Simulation summary

| Crystal | System | Method | Remark | Hf 4f7/2 BE shift from the substrate signal [eV] |
|---|---|---|---|---|
| hydroxylated m-HfO2(-111) with terminal and bridging OH coverages of 2.3 and 2.3 nm⁻² | Hf atom (in C6H17HfN2; bonded to H and 2 N, and to 2 O of the surface) of the adsorbed product of the step O-Hf(NEtMe)3* → O-HfH(NEtMe)2* + MeN=CHMe (earlier: Hf(NEtMe)4 binds at O-H and loses NEtMe as HNEtMe), coverage = 0.76/nm2 | PBEsol ΔSCF on r2SCAN+rVV10 geometries | its lab check passed, but had no case like this; the product may have lower forms; less sure for a transition metal in a compound | -0.73 |